Calculated properties

At the RPBE//r²SCAN+rVV10 level, the reaction HCl(g) → Cl(surface) + 1/2 H2(g) on GaN (10-10) surface, bare before adsorption, with 12.2 × 10¹⁴ Cl atoms/cm² adsorbed (0.99 nm² cell) (remark: not checked against measurements; a rebuilt layer, which a real surface needn't reach) shows an average reaction energy from zero to this coverage of -0.08 eV.
At the binary-encounter-Bethe (BEB) theory on G0W0 levels//ωB97X-D3(BJ) level, gaseous InMeF(dmp) (name: (3-dimethylaminopropyl)fluoro(methyl)indium) (remark: not checked against measurements) shows an electron-impact TICS at 10 eV of 0.190 Å², an electron-impact TICS at 12 eV of 0.837 Å², an electron-impact TICS at 15 eV of 3.08 Å², an electron-impact TICS at 20 eV of 8.35 Å², an electron-impact TICS at 30 eV of 16.4 Å² and an electron-impact TICS at 50 eV of 23.5 Å².
At the r²SCAN+rVV10 on rescaled rev-vdW-DF2 geometries level, tetragonal MoSi2(110) (Mo/Si-terminated) with O in a subsurface interstitial site (the most weakly bound atom of an adsorbed layer of 9.3 O atoms/nm² (5 per cell), with the others left on the surface, most stable site 2.15 to 4.3 Å deep) (remark: the same calculation in rev-vdW-DF2 missed its lab check on pure metals) shows an E_rel with respect to O_ads of 3.28 eV.
At the r2SCAN meta-GGA level, the point defect Ni_Al in NbAl3 (I4/mmm, tetragonal) (the lowest of the inequivalent sites) (remark: not checked against measurements) shows a defect formation energy of dissolved Ni, chemical potentials fixed by bulk Ni and bulk Al of 0.61 eV.
According to r²SCAN molecular dynamics, one impact of a neutral 50 eV Ar atom on bare Ge(100), with buckled dimers (p(2×2)) (incident along the normal, aimed at a point 0.1 Å from the middle of the widest gap between the top atoms, on a line that passes 1.88 Å from Ge 1.6 Å below the top and 0.26 Å from Ge 3.0 Å below the top, slab at 0 K, at the moment of the greatest force on the projectile) (remark: one trajectory, not a mean) has a force F exerted on the projectile of 104.7 eV/Å, a separation between the projectile and its nearest Ge neighbour of 1.34 angstrom, a signed depth of the projectile from the uppermost host atom (positive downward) of 1.75 angstrom and a projectile KE of 8.61 eV.
At the HSE06-D3(BJ)//r²SCAN+rVV10 level, the etch step (*Ge)2SiCl2 + Cl(g) → (*Ge)SiCl3 + *Ge• (Cl• breaking the Si-Ge back bond, from the Si side; once the site has reacted with 1 Cl2) on Si0.5Ge0.5(100)-(2×1) with one Cl per dimer atom (at a site where one Si atom starts bonded to Cl at 2.03, Cl at 2.09, Ge at 2.37, Ge at 2.43 Å, 1.22 nm² cell) (remark: not checked against measurements; includes the strain of a crowded layer; one random arrangement of the alloy; without the halogen atom's spin-orbit coupling) shows a binding energy of the reactant on the surface before reaction (negative if bound) of -0.30 eV.
At the RPBE on r²SCAN geometries level, the point defect Y_Ti in TiAl3 (I4/mmm, tetragonal) (remark: not checked against measurements) shows a defect formation energy of dissolved Y, chemical potentials fixed by bulk Y and bulk Ti of 1.01 eV.
At the rev-vdW-DF2 level, AlBr* on Al-terminated D0₂₃ (tI16) ZrAl3(110) (remark: this method missed its lab check; some starts fell apart, so it may be short-lived) shows a chemisorption or physisorption energy (negative if bound) of -1.92 eV and a formation energy referenced to solid Al and gas-phase HBr and H2 of -1.54 eV.